ordered Mg0.25Zn0.75S0.5Se0.5 [R3m]; SCAN+rVV10 (remark: doubtful: the cell isn't fully relaxed); formation enthalpy: -1.03 eV per atom
NbZrO4 [Pmmm]; LDA; near-Fermi-level density of states (DOS, window half-width ≈ 0.4 eV): 0.456 states/eV per atom
NiTa2Cl12 [P-1]; r2SCAN+rVV10; V/N: 23.3 A^3/atom
CaP4 [P21/c]; HSEsol; calculated energy gap: 1.00 eV
SnCdPbS3 [P3m1]; PET-OMAD-S (machine-learned potential); formation enthalpy: -0.52 eV per atom
LaW2SiGeC [P4mm], on the lattice of LaCr2SiGeC; r2SCAN; bulk modulus K: 247 GPa
KBrF6 (potassium hexafluorobromate) [R-3m]; PBEsol; density: 3.120 g/cm³; nearest-neighbor distance averaged over all atoms: 2.020 angstrom; unit-cell edge length a: 7.664 angstrom; cell parameter along the c axis: 7.314 angstrom; average first-shell bond length around the F site: 1.893 angstrom
Zr2Hf2CN3 [P3m1], (0001) biaxial strain, ε = +3%; MACE-MPA-0 (machine-learned potential); E(ε) − E(0): 37.84 meV per atom; average in-plane stress (tensile positive): 15.82 GPa
CsBrF6 [R-3m]; PBEsol+D3(BJ) (remark: doubtful); reciprocal of the direction-averaged inverse hole effective mass: 5.072 mₑ
TaScN2O [Fmmm]; MACE-MPA-0 (machine-learned potential); V/N: 12.1 A^3/atom
ScCoBC [Pm], Pm order with 33% unlike pairs; AM05 (remark: doubtful: it includes the strain energy of another functional's geometry); E − E(Pmm2 ordering): -15.09 meV per atom
ordered Sn0.5Si0.5Sb0.25P0.25As0.5 [C2]; PET-OMAD-S (machine-learned potential) (remark: without LO-TO splitting); maximum zone-center phonon frequency (no LO-TO splitting): 455 cm⁻¹